Simulation summary

## Al5Au4Ga3 (space group #215)
GGA-PBE results
enthalpy of formation: -0.35 eV atom⁻¹

## Ge3N8SiSn2 (space group #6)
GGA-PBEsol results
enthalpy of formation: -0.10 eV atom⁻¹